Computed values

NbFe₂Au₈ in C2/m, No. 12 | PET-OMat-S (machine-learned potential) | heat of formation 0.0 eV per atom
MgGa₂O₄ (magnesium gallium oxide) in Cmce, No. 64 | DFT-r2SCAN | heat of formation -2.3 eV per atom
TaNbN₂ in Pm, No. 6, ordered, space group Pm, 42% unlike pairs | DFT-r2SCAN | heat of formation -1.4 eV per atom
Ir2RhS8 in P-1 | rMS-RPBEl (remark: doubtful: it includes the strain energy of another functional's geometry) | heat of formation -0.2 eV per atom
ZrMoSe₂Te₂ in P-3m1, No. 164 | DFT-HSE06 (remark: doubtful: it includes the strain energy of another functional's geometry) | heat of formation -0.6 eV per atom
Zn₅S₄Te in I-4, No. 82 | DFT-r2SCAN | heat of formation -0.9 eV per atom
Hf₂Zr₂S₅Te₃ in Pm, No. 6 | HSE06+D3(BJ) (remark: doubtful: it includes the strain energy of another functional's geometry) | heat of formation -1.5 eV per atom
Co3Sn2AgIn2 in R3m | DFT-PBEsol | heat of formation 0.1 eV per atom
UCr₂ in Fd-3m, No. 227 | PET-OMat-S (machine-learned potential) | heat of formation 0.2 eV per atom
Au₄Ga₄Se₇Te in P3m1, No. 156 | PET-MAD-S 1.6 (machine-learned potential) (remark: doubtful: it includes the strain energy of another functional's geometry) | heat of formation -0.1 eV per atom
ZrPd₅Zn in P4/mmm, No. 123 | DFT-PBEsol | heat of formation -0.6 eV per atom
Zr6SnPb in Pm-3 | DFT-r2SCAN | heat of formation -0.3 eV per atom
SnCdZn₅O₇ in R3m, No. 160 | MACE-MPA-0 (machine-learned potential) | heat of formation -1.4 eV per atom
Na₂Li₂RhO₄ in C2/m, No. 12 | SevenNet-l3i5 (machine-learned potential) | heat of formation -1.4 eV per atom
Rh₂TiGe in Fm-3m, No. 225 | DFT-PBEsol | heat of formation -0.7 eV per atom
ScPtCuTl in F-43m, No. 216 | DFT (LDA) | heat of formation -0.5 eV per atom
Cd3S2Se in R3m | PET-OMat-S (machine-learned potential) | heat of formation -0.6 eV per atom
ZrAgAl in P-62m, No. 189 | N12 | heat of formation -0.2 eV per atom
Mg₅TeSe₄ in Immm, No. 71 | vdW-DF-cx | heat of formation -1.3 eV per atom
TiSnTaSe₆ in P3m1, No. 156 | PET-OMat-S (machine-learned potential) (remark: doubtful: it includes the strain energy of another functional's geometry) | heat of formation -0.7 eV per atom
ScHfIn in P4/nmm, No. 129 | DFT-PBEsol | heat of formation -0.2 eV per atom
MnPd₂PtNi₄ in P4/mmm, No. 123 | MACE-MPA-0 (machine-learned potential) | heat of formation -0.1 eV per atom
PtAg₃ in Pm-3m, No. 221 | SOGGA | heat of formation 0.0 eV per atom
ScAgSe2 in P3m1 | DFT-PBEsol | heat of formation -1.1 eV per atom